First-principles data

Mo2Ir3Co3 in Amm2 was studied in DFT-r2SCAN, where its atomic volume equals 13.3 Å3/atom.
Within DFT-r2SCAN, Br<sub>2</sub>In in Pnna is found to have an atomic volume of 36.4 Å3/atom.
The (010) surface of AlIr<sub>2</sub>Mg<sub>2</sub> in Immm (8.3 Å thick) was studied in DFT-r2SCAN, where its average DOS within approximately ±0.2 eV of the Fermi level equals 0.855 states/eV per atom.
A Zn<sub>Mg</sub> (q = 0) center (4-fold site) in Al<sub>4</sub>Mg<sub>5</sub>Zn<sub>4</sub> in P-1 (26 atoms per supercell, pure elements as reference) was studied in optB88-vdW (remark: doubtful: it includes the strain energy of another functional's geometry), where its energy of formation equals -0.09 eV.